Crystal & Space group & Case & Method & Remark & Result \\
\hline
tetragonal WGeSi & I4mm, tetragonal & Sb_Ge center, 20% Sb & revPBE & - & D(E) averaged from about 0.4 eV below to about 0.4 eV above EF 0.218 states/eV per atom \\
Sn2SeO3 & R-3m & As substituting for Se, 1 in 4 & HSE06 & - & calculated widest band gap in the vicinity of the Fermi level 0.861 eV; calculated energy separation between the highest filled and lowest empty states 0.689 eV; total spin magnetic moment of the cell 1 μ_B; largest single-site spin moment (m_max) 0.333 μ_B \\
rhombohedral Si2CGe(11-20) & R3m, rhombohedral & 10.1 Å film & r2SCAN & - & electron work function 4.62 eV \\
L11 PtCu(11-20) & R-3m, rhombohedral & 4.1 Å film & MACE-MPA-0 (machine-learned potential) & - & E_surf 1.85 J/m^2 \\
B2 cobalt aluminide(110) & Pm-3m, cubic & 8.0 Å film & PBEsol & - & E_surf 2.43 J/m^2 \\
tetragonal NbRu2Al & P4/mmm, tetragonal & - & r2SCAN & - & D(E) averaged from about 0.4 eV below to about 0.4 eV above EF 0.274 states/eV per atom \\
trigonal Zn2PBr & P3m1, trigonal & Te_P center, 1 in 9 & r2SCAN+rVV10 & doubtful: it includes the strain energy of another functional's geometry & substitutional energy 0.63 eV \\
tetragonal Al2AsP & P-4m2, tetragonal & - & HSE06@PBE & - & calculated widest band gap in the vicinity of the Fermi level 1.942 eV; calculated energy separation between the highest filled and lowest empty states 1.942 eV \\